the oxidative addition MoI4(g) + N2H4(g) → Mo(NH2)2I4(g) was studied in ωB97X-D3(BJ), where its q_Hirshfeld(Mo) in the first reactant equals 0.34 e, its N–N distance of the second reactant's reacting bond equals 1.42 Å, its Mayer bond order for the N-N bond of the second reactant that undergoes reaction equals 1.08 and its Hirshfeld stockholder charge on the N atom where the second reactant reacts equals -0.23 e.
Within r²SCAN, the (111) surface plane of Mg1 O1 (Fm-3m, #225) (topmost O atom on the O-terminated side of a relaxed 17.0 Å thick (1×1) slab, other side Mg-terminated, cleaved between planes 1.21 Å apart) (remark: may depend on the slab's thickness) is found to have a z − z_bulk (z along the outward surface normal) of -0.29 Å, a magnitude of the lateral shift from the unrelaxed bulk position of 0.00 Å, a QTAIM atomic charge of -0.92 e, a nearest O–Mg separation of 1.926 Å and a site-resolved magnetic moment of 0.71 μB.